First-principles data

* alpha-CdIn2Se4: r²SCAN+rVV10 mass density 5.46 g/cm3, formation energy with respect to competing phases -21 meV/atom, energy of cohesion 3.20 eV atom⁻¹ [measured: density = 5.54 g/cm³ (tetragonal pseudocubic)]
* CoNi7H [F-43m]: r2SCAN mass density 9.03 g/cm3, energy of cohesion 4.37 eV atom⁻¹
* LiAuI3Br [Pc], start: r²SCAN: G0W0 from r²SCAN minimum direct gap from r²SCAN-based G₀W₀ 1.73 eV, ΔEg (direct minus fundamental, G0W0 from r²SCAN) 0.18 eV
* Sr3Ag2Zn4Ga6 [I4/mmm]: PBEsol cell volume per atom 20.1 Å³/atom